Simulation summary

* NbS8TaW2 [P-6m2], neutral W-site vacancy, calculated in a cell of 48 atoms: optB88-vdW density of electronic states g(E) within roughly 0.4 eV on either side of the Fermi level 0.502 states/eV per atom
* CoNiSb2Zr2 [I-42d]: LDA density of electronic states g(E) within roughly 0.4 eV on either side of the Fermi level 0.486 states/eV per atom
* Ag3Ba4Pd [Pmm2], Pt-for-Pd substitution, 1 out of 4: HSE06 density of electronic states g(E) within roughly 0.4 eV on either side of the Fermi level 0.593 states/eV per atom
* Cu7Pt4Rh [P-3m1], Al-for-Pt substitution (site 2 of 2), dopant: Al, 25%: r2SCAN density of electronic states g(E) within roughly 0.4 eV on either side of the Fermi level 0.543 states/eV per atom
* Au3Mg4 [Fmmm]: SCAN+rVV10 density of electronic states g(E) within roughly 0.4 eV on either side of the Fermi level 0.299 states/eV per atom
* Au2NiPd6Sn6 [P3m1], Ga-for-Sn substitution (site 4 of 6), 1 out of 18: r2SCAN+SOC density of electronic states g(E) within roughly 0.4 eV on either side of the Fermi level 0.383 states/eV per atom
* B2U [P6/mmm], La-for-U substitution, 1 out of 12: PBEsol density of electronic states g(E) within roughly 0.4 eV on either side of the Fermi level 0.963 states/eV per atom
* AgF6Te [P-31c]: HISS (remark: doubtful: this method may have relaxed the cell to another structure than the given one) density of electronic states g(E) within roughly 0.4 eV on either side of the Fermi level 0.216 states/eV per atom
* V2Al3 [P4132]: r2SCAN+rVV10 density of electronic states g(E) within roughly 0.4 eV on either side of the Fermi level 0.776 states/eV per atom
* Pd6Al5 [C2/m], Cu substituting for Pd (13-fold site), 1 in 18: r2SCAN-L density of electronic states g(E) within roughly 0.4 eV on either side of the Fermi level 0.368 states/eV per atom
* Sn3Ge3Si [P1]: LDA density of electronic states g(E) within roughly 0.4 eV on either side of the Fermi level 0.099 states/eV per atom
* La3Al2 [P4/mbm], Zr substituting for La (6-fold site), 1 in 18: PBEsol density of electronic states g(E) within roughly 0.4 eV on either side of the Fermi level 1.250 states/eV per atom